Calculated properties

optB86b-vdW run on Nb4Ni intermetallic in #69, under 12 GPa pressure finished: DOS within ~0.2 eV of EF = 0.916 states/eV per atom
WC run on BaZn intermetallic in #63 finished: DOS within ~0.2 eV of EF = 0.854 states/eV per atom, Fermi velocity averaged over the Fermi surface = 3.067 10⁵ m/s